crystal	symmetry	theory	R at λ = 450 nm [%]	R at λ = 550 nm [%]	R at λ = 633 nm [%]	R at λ = 650 nm [%]
YMg2Ga	P4/mmm	r²SCAN	59	61	56	56
Zr3Nb2Ge3	P63/mcm	r²SCAN	49	53	54	54
Tm3Cu4Ge4	Immm	r²SCAN	47	45	48	50
Co2HfIn	Fm-3m	r²SCAN	48	44	45	45
Ca2In4Sn3	No. 12	r²SCAN	75	76	76	77
Mg2Ni6B	No. 225	r²SCAN	50	58	60	61
La3RhSn5	No. 189	r²SCAN	54	50	52	52
CaMnCuAs2	No. 119	r²SCAN	38	35	32	32
Ni5GaP	No. 123	r²SCAN	55	61	63	64
La4MgZn5	No. 123	r²SCAN	65	68	68	68
BaPtIn6	No. 123	r²SCAN	62	61	58	58
Sr2InSn3	Cm	r²SCAN	59	57	54	54
Ag2ZnGa5	No. 12	r²SCAN	82	81	82	82
Mo5B3	No. 140	r²SCAN	46	53	61	63
La2IrIn8	No. 123	r²SCAN	59	66	65	64
La2NiPt3Zn4	No. 115	r²SCAN	50	52	60	61
Co2MnAl	No. 225	r²SCAN	54	47	44	44
HfCuSiAs	No. 129	r²SCAN	44	49	44	44
Sc6ZnGa5	Cmmm	r²SCAN	54	58	59	59
Pt5ZnP	No. 123	r²SCAN	64	63	61	61
TiFe4Ga3	No. 47	r²SCAN	49	54	58	59
Rh3Zn5	I4/mmm	r²SCAN	50	56	59	60
VNiRhGa	No. 119	r²SCAN	58	57	55	54
Ti2CuBi3	No. 115	r²SCAN	57	56	53	53
La3Ga4Si2	No. 12	r²SCAN	42	46	55	57
Pd5Ga2	No. 62	r²SCAN	57	60	61	61
Li2Hg2In	No. 127	r²SCAN	71	74	82	82
RhTi3Te6	No. 148	r²SCAN	40	42	44	44
Ba3In11	No. 71	r²SCAN	66	63	63	63
AgSnTe3	C2/m	r2SCAN+rVV10	41	42	47	47
Sc2Pd2Ge3	Cmcm	r²SCAN	50	50	50	51
NbVMo14	No. 65	r²SCAN	59	59	61	61